Computed values

pyrochlore Lu2Mn2O7 | r²SCAN+U | 300 K effective density of valence-band states N_V 2.3e+20 cm⁻³ | energy separation to the next valence band of the same spin 0.00 eV | energy separation between the spin-up and spin-down valence-band maxima 0.02 eV
Gd3AlCrS7 (space group P1) | r²SCAN | 300 K effective density of valence-band states N_V 1.1e+20 cm⁻³ | energy separation to the next valence band of the same spin 1.23 eV | energy separation between the spin-up and spin-down valence-band maxima 0.01 eV
CsRbNaAs (space group P63mc) | r²SCAN+rVV10 shifted to the HSE06 gap | refractive index at 589 nm (E ⊥ c) 3.30 | real part of the refractive index for E ∥ c at 589 nm 3.16
L11 PtCu (space group R-3m) | r²SCAN | resistivity × MFP, worst axis 15.5 ×10⁻¹⁶ Ω m²
ZrTaGaC (space group P-6m2) | r²SCAN | shortest Ta–C bond length 2.19 Å | shortest Zr–C bond length 2.28 Å | shortest Ta–Ga bond length 2.81 Å | shortest Zr–Ga bond length 2.94 Å
Pd8Pt2In (space group C2/m) | r²SCAN | palladium 4d occupation number per atom 9.3 | occupied Pd 4d band centre relative to E_F -2.55 eV | platinum 5d occupation number per atom 9.0 | occupied Pt 5d band centre relative to E_F -2.91 eV | indium 5s occupation number per atom 1.1 | occupied In 5s band centre relative to E_F -6.42 eV
Y6InP2S3 (space group C2/m) | r²SCAN | average QTAIM atomic volume of Y 15.7 Å³ | average QTAIM atomic volume of In 36.6 Å³ | average QTAIM atomic volume of P 30.8 Å³ | average QTAIM atomic volume of S 28.7 Å³
La3Mg2Sb6 (space group C2/m) | r²SCAN+rVV10 | density of states at the Fermi energy 0.13 per eV per atom
MgPt2Au (space group I4/mmm) | r²SCAN | electronic density of states N(E_F) with SO coupling 0.42 per eV per atom
Nd5V2O12 (space group P-1) | r²SCAN+U | largest sphere-integrated spin magnetic moment (4f moments omitted) 0.39 μ_B
Fe3Cr2Ti(PO4)6 (space group P1) | r²SCAN+U | depth of the other spin channel's band edge below the valence band maximum 2.41 eV | E_CBM(opposite spin) − E_CBM 0.30 eV
CoIr2Zn (space group R3m) | r²SCAN | cobalt 3d occupation number per atom 7.6 | occupied Co 3d band centre relative to E_F -2.89 eV | iridium 5d occupation number per atom 8.1 | occupied Ir 5d band centre relative to E_F -3.43 eV | zinc 3d occupation number per atom 10 | occupied Zn 3d band centre relative to E_F -7.63 eV
Sr3Ca5Mn5Ti3O24 (space group P1) | HSE06 | computed VBM–CBM gap 2.30 eV
CoGa2Al (space group Cmcm) | r²SCAN | L* 79 | a* value 0.00 | b* value -1 | C* 1
Ca4Pd2AgAu (space group R-3m) | r²SCAN | imaginary part of the interband dielectric function at 3 eV 5.6 | imaginary part of the interband dielectric function at 5 eV 5.0
La2Rh4PtSb3 (space group P-4m2) | r²SCAN | shortest Rh–Sb bond length 2.54 Å | shortest Rh–Pt bond length 2.78 Å | shortest La–Rh bond length 3.11 Å